At the the study of doping limits (r2SCAN, against HSE06's band edges) level, MgZn2O3 [P6_3mc] shows an n-type Fermi-level pinning position below the conduction band edge of -1.44 eV and a Fermi-level limit for hole doping, measured upward from the top of the valence band of 0.17 eV.

At the the study of doping limits (r2SCAN, against HSE06's band edges) level, AgMg2GaS4 [I-42m] shows an n-type Fermi-level pinning position below the conduction band edge of 0.85 eV, a Fermi-level limit for hole doping, measured upward from the top of the valence band of 0.83 eV and a larger of the doping-limit offsets EC − E_lim(n) and E_lim(p) − EV of 0.85 eV.